First-principles data

Ti(CH3)* dissociation to Ti(CH2)* + H* on the Ti5Si3(0001) surface exposing both Si and Ti
functional: rev-vdW-DF2
remark: this method puts whole depositions too far uphill; the program warned about an electronic state
reaction energy (each species adsorbed separately): -0.92 eV